| compound | space group | case | functional | QTAIM charge of the Mn atom with the defect in the +4 charge state [e] | QTAIM charge of the Mn atom with the defect in the +3 charge state [e] | QTAIM charge of the Mn atom with the defect in the +2 charge state [e] | QTAIM charge of the Mn atom with the defect in the +1 charge state [e] | QTAIM charge of the Mn atom with the defect in the 0 charge state [e] |
|---|---|---|---|---|---|---|---|---|
| Aurivillius-phase SrBi2Ta2O9 | Cmc21, #36 | substitutional manganese impurity at the strontium site (Mn_Sr) | r2SCAN meta-GGA | 2.05 | 1.99 | 1.93 | 1.77 | 1.53 |